r2SCAN predicts that Nb6CP2 in C2/m has a mean Bader basin volume (Nb) of 15.0 Å³, a mean Bader basin volume (C) of 11.3 Å³ and a mean Bader basin volume (P) of 17.7 Å³.
r2SCAN + spin-orbit coupling predicts that C16H12N6Pd in P21/c has a valence spin splitting of 0.00 meV, a valence spin splitting coefficient α of 0.00 eV Å, a conduction spin splitting of 0.00 meV and a conduction spin splitting coefficient α of 0.00 eV Å.
r2SCAN predicts that Cs1 O4 Sr1 Ta1 in P21/m has a mean electron mass of 0.54 electron masses.
r2SCAN+U gives cobalt(II) tantalate (CoTa2O6) in P321 a shear modulus of 105 GPa, a Young's modulus of 272 GPa, a Poisson ratio of 0.30, a density of 8.58 g/cm³, a hydrostatic bulk modulus of 222 GPa and a universal anisotropy index of 0.18.
r2SCAN predicts that Y2ScGaC in P4/mmm has a nearest neighbours (Sc–C) of 2.25 Å, a nearest neighbours (Y–C) of 2.43 Å and a nearest neighbours (Y–Ga) of 3.31 Å.
r2SCAN gives Ca2 Ge3 Pd1 in P6/mmm a field gradient Vzz (Pd) of 13.7 ×10²¹ V/m², a field gradient's asymmetry (Pd) of 0.00, a quadrupole coupling size (Pd) of 219 MHz, a highest NQR line (Pd) of 65.6 MHz, a field gradient Vzz (Ge) of -5.20 ×10²¹ V/m² and a field gradient's asymmetry (Ge) of 0.60.
r2SCAN gives Ta6FeAs2 in P-62m a mean Bader basin volume (Ta) of 15.7 Å³, a mean Bader basin volume (Fe) of 14.4 Å³ and a mean Bader basin volume (As) of 19.3 Å³.
r2SCAN shifted to the HSE06 gap gives Ho1 Li3 Se6 Tb2 in C2/m a refractive index at long wavelengths of 2.47, an electronic permittivity of 6.11, a refractive index at 589 nm of 2.65, a birefringence at long wavelengths of 0.110, a birefringence at 589 nm of 0.151 and an onset of direct absorption at 1 per μm of 3.47 eV.
r2SCAN gives Pd1 Ta2 in P4/nmm an energy of formation of -0.27 eV per atom.
r2SCAN predicts that Hf6RhZn5 in Immm has a reflectance (450 nm) of 53 %, a reflectance (550 nm) of 55 %, a reflectance (633 nm) of 54 % and a reflectance (650 nm) of 54 %.
r2SCAN predicts that La3 Pt2 Ru1 Sn3 in P-62m has an absorption of a small sphere in water (400 to 700 nm) of 12 μm²/μm³ and an absorption of a small sphere in water (700 to 1350 nm) of 5.0 μm²/μm³.
r2SCAN gives Mn2Al3Si in Fd-3m a states at the Fermi level of 0.30 per eV per atom.
r2SCAN+rVV10 shifted to the HSE06 gap predicts that Cs2 Pu1 Se4 Y1 in P2/m has a refractive index at 589 nm (nearly perpendicular to the ab plane) of 2.30, a refractive index at 589 nm (at 4° from a) of 2.55 and a refractive index at 589 nm (along b) of 2.57.
r2SCAN predicts that Al2 Ga1 Pd2 in P-3m1 has a mean Bader basin volume (Pd) of 24.8 Å³, a mean Bader basin volume (Ga) of 13.8 Å³ and a mean Bader basin volume (Al) of 8.2 Å³.
r2SCAN+rVV10 predicts that Ag1 Bi4 Pt3 Sr2 in P-4m2 has a permittivity at 633 nm (ε1) of -2.2 and a permittivity at 633 nm (ε2) of 11.
r2SCAN+rVV10 gives BaAg2GeTe3Se in P1 an elastic constant (C11) of 44.1 GPa, an elastic constant (C12) of 26.5 GPa, an elastic constant (C13) of 22.0 GPa, an elastic constant (C22) of 46.9 GPa, an elastic constant (C23) of 23.9 GPa and an elastic constant (C33) of 58.5 GPa.